Calculated properties

compound  case  theory  remark  intrinsic coercive field from the path's steepest slope (forward) [MV/cm]  intrinsic coercive field from the path's steepest slope (backward) [MV/cm]
vacancy-compensated Sr-doped Pca2₁ Hf0.5Zr0.5O2, Sr on 3.12% of cation sites and vacancies on 1.56% of O sites  (001) film with ε_xx = ε_yy = +1% in the film plane, one Zr16Hf15SrO63 SQS supercell, homogeneous reversal via space group Pbcm, O atoms traversing the cation planes  DFT (PBEsol)  the same calculation in r2SCAN+rVV10 missed its lab check; real films switch at far lower fields  16.7  16.7
wurtzite-structure AlN containing 12.5 at.% gallium and 12.5 at.% lanthanum relative to total cations  zero stress, single Al36Ga6La6N48 SQS, homogeneous polarization switching via the nonpolar h-BN-like phase  DFT (r2SCAN)  the same calculation in r2SCAN+rVV10 missed its lab check; real films switch at far lower fields  32.1  32.2
polar orthorhombic (Pca21) HfO2 with Se on 1.56% of the anion sites  stress-free, Hf32O63Se cell, uniform polarization reversal with oxygen crossing the cation planes, through Pbcm  r²SCAN+rVV10  this method missed its lab check; real films switch at far lower fields  15.5  15.5
Hf0.5Zr0.5O2 (polar orthorhombic, No. 29) doped with Sc and W on 6.25% and 3.12% of the cation sites respectively  σ = 0, one Zr15Hf14Sc2WO64 SQS supercell, coherent polarization reversal with polar/spacer layer exchange  r²SCAN+rVV10  this method missed its lab check; another path to the same state is lower; real films switch at far lower fields  13.7  14.6